When chlorine interstitial migration in anatase TiO2 (path: the lowest for long-range travel within one plane, charge +1) is calculated with GGA-PBEsol (remark: a rival form or path lies close; not checked against measurements), the lowest eigenvalue of the saddle-point elastic dipole tensor relative to the orientation-averaged ground state (positive for lattice expansion) is -7.0 eV, the middle principal value of the elastic dipole difference between the transition state and the orientational average of the ground state, positive for expansion is 6.3 eV and the largest eigenvalue of ΔPij = Pij(saddle) − ⟨Pij(ground state)⟩ averaged over orientations (positive for lattice expansion) is 15.1 eV. When polar o-HfO2 with 6.25% of the cations replaced by La and 1.56% of the O sites left vacant as compensation (stress-free, one quasi-random Hf30La2O63 cell) is calculated with r2SCAN+rVV10, the mean static dielectric constant at fixed strain is 22.0, the static k value along the long a-axis at fixed strain is 19.7, the low-frequency dielectric constant along [010], clamped cell is 23.1 and the εc at fixed strain (static, polar axis) is 23.1.